When ZrTaO₄ (space group No. 14) is calculated with DFT (r2SCAN), the quadrupole coupling size (Ta) is 602 MHz and the highest NQR line (Ta) is 115 MHz.
When Zr₂Ru₅GeSi₂ (space group No. 127) is calculated with DFT (r2SCAN), the quadrupole coupling size (Ge) is 33.9 MHz, the highest NQR line (Ge) is 5.66 MHz, the field gradient Vzz (Si) is 0.59 ×10²¹ V/m² and the field gradient's asymmetry (Si) is 0.29.
We ran r2SCAN+rVV10 on La2InBi5 (space group Cmmm) and found that its quadrupole coupling size (In) is 81.9 MHz and its highest NQR line (In) is 13.1 MHz.
When CaCu₃Zn₂ (space group No. 191) is calculated with DFT (r2SCAN), the quadrupole coupling size (Cu) is 20.6 MHz, the highest NQR line (Cu) is 10.7 MHz, the field gradient Vzz (Zn) is -4.32 ×10²¹ V/m², the field gradient's asymmetry (Zn) is 0.00, the quadrupole coupling size (Zn) is 12.7 MHz and the highest NQR line (Zn) is 3.82 MHz.